According to DFT-HSE06, Ti3PbO7 (#11) has a birefringence at 193 nm on HSE06's bands of 0.392 and a refractive index at 193 nm on HSE06's bands of 2.35.
At the r2SCAN+rVV10 level, WSb2 (#12) shows a bulk modulus of 126 GPa.
At the HSEsol level, TiZnCuCsS4 (#7) shows a magnetic moment of 0.00 μB per atom.
At the r2SCAN, Reuss's bound at 300 K level, Ta3V3C (I41/amd) shows a Reuss bulk modulus at 300 K by r2SCAN of 190.8 GPa.